Calculated properties

Formula & Symmetry & Functional & Calculated minimum vertical gap between the valence and conduction bands [eV] \\
\hline
CuPt-ordered Ga$_{0.5}$Al$_{0.5}$As & - & hybrid DFT (HSE06) & 1.72 \\
monoclinic Al$_{3}$TlTe$_{5}$ & P2$_{1}$, no. 4 & hybrid DFT (HSE06) & 1.79 \\